Simulation summary

hexagonal titanium zinc arsenide (Ti6ZnAs2) [P-62m] by r²SCAN → real part of the dielectric constant at a wavelength of 633 nm -0.68, ε″(633 nm) 21
monoclinic yttrium copper selenide (YCu2Se3) [C2/m] by r²SCAN → real part of the dielectric constant at a wavelength of 633 nm 5.4, ε″(633 nm) 1.4
tetragonal intermetallic SrPdGa3 [I4mm] by r²SCAN → real part of the dielectric constant at a wavelength of 633 nm -18, ε″(633 nm) 14
orthorhombic intermetallic YCuGa [Pnma] by r²SCAN → real part of the dielectric constant at a wavelength of 633 nm -6.1, ε″(633 nm) 13
trigonal cobalt nickel antimonide (Co2NiSb6) [P-31m] by r²SCAN → real part of the dielectric constant at a wavelength of 633 nm 3.6, ε″(633 nm) 41
rhombohedral intermetallic YHfPd2 [R-3m] by r²SCAN → real part of the dielectric constant at a wavelength of 633 nm -4.6, ε″(633 nm) 13
rhombohedral barium strontium platinum boride (BaSr2Pt7B2) [R-3m] by r²SCAN → real part of the dielectric constant at a wavelength of 633 nm -5.2, ε″(633 nm) 15
tetragonal intermetallic Pt9In2Al [P4/mmm] by r²SCAN → real part of the dielectric constant at a wavelength of 633 nm 6.0, ε″(633 nm) 39
Ti3MnIr2 [P4/mmm] by r²SCAN → real part of the dielectric constant at a wavelength of 633 nm 12, ε″(633 nm) 33
monoclinic intermetallic Hf4Ni2Ga5 [P2/m] by r²SCAN → real part of the dielectric constant at a wavelength of 633 nm 4.3, ε″(633 nm) 22
orthorhombic barium zinc germanide (Ba3Zn2Ge3) [Cmcm] by r²SCAN → real part of the dielectric constant at a wavelength of 633 nm 12, ε″(633 nm) 25
cubic intermetallic Sc2CoCu [Fm-3m] by r²SCAN → real part of the dielectric constant at a wavelength of 633 nm -1.0, ε″(633 nm) 18
monoclinic Au5 Ge2 Sb2 [C2/m] by r²SCAN → real part of the dielectric constant at a wavelength of 633 nm -5.4, ε″(633 nm) 22
orthorhombic intermetallic V5Cr [Cmmm] by r²SCAN → real part of the dielectric constant at a wavelength of 633 nm 2.7, ε″(633 nm) 25
Sc2IrSi2 [C2/m] by r²SCAN → real part of the dielectric constant at a wavelength of 633 nm 6.6, ε″(633 nm) 16
trigonal iron silicide (Fe5Si) [P-3m1] by r²SCAN → real part of the dielectric constant at a wavelength of 633 nm -6.9, ε″(633 nm) 18
Ta10Ge6C [P-31m] by r²SCAN → real part of the dielectric constant at a wavelength of 633 nm 2.0, ε″(633 nm) 25
tetragonal zirconium indium silicide (Zr4InSi) [P4/mcc] by r²SCAN → real part of the dielectric constant at a wavelength of 633 nm -2.3, ε″(633 nm) 19
CuInSn [F-43m] by r²SCAN → real part of the dielectric constant at a wavelength of 633 nm -37, ε″(633 nm) 39
cubic Y2C3 (yttrium sesquicarbide) [I-43d] by r²SCAN → real part of the dielectric constant at a wavelength of 633 nm -9.3, ε″(633 nm) 9.6
Hf6CuAl2 [P-62m] by r²SCAN → real part of the dielectric constant at a wavelength of 633 nm 4.0, ε″(633 nm) 26
V2RuGa [F-43m] by r²SCAN → real part of the dielectric constant at a wavelength of 633 nm 23, ε″(633 nm) 35
monoclinic intermetallic La2PdSn2 [C2/m] by r²SCAN → real part of the dielectric constant at a wavelength of 633 nm 4.6, ε″(633 nm) 15
AgGaAl [P3m1] by r²SCAN → real part of the dielectric constant at a wavelength of 633 nm -20, ε″(633 nm) 26